{"compound": "Pt2Al3", "space_group": "P-3m1", "system": "W substituting for Pt, 1 in 18", "method": "AM05", "remark": "doubtful: it includes the strain energy of another functional's geometry", "substitution energy [eV]": 4.5}
{"compound": "monoclinic Cd4HgS3Te2", "space_group": "#8", "system": "Bi atom occupying a Te lattice site (next to 2 Cd and 2 Hg), site fraction 1/6", "method": "r2SCAN", "remark": "doubtful", "substitution energy [eV]": 1.6}
{"compound": "tetragonal TiNb14Al", "space_group": "#123", "system": "neutral missing Nb atom (site 3 of 5), 32 atoms per supercell, pure elements as reference", "method": "r2SCAN", "formation energy [eV]": 3.1}
{"compound": "Ti2C", "space_group": "Fd-3m", "system": "La substituting for Ti, 1 in 32", "method": "r2SCAN-L", "remark": "doubtful: it includes the strain energy of another functional's geometry", "substitution energy [eV]": 2.9}